crystal & space group & functional & ΔH_f [eV/atom] \\
\hline
TiSn2S2Te2Se2 & C2/m & rev-vdW-DF2 & -0.5 \\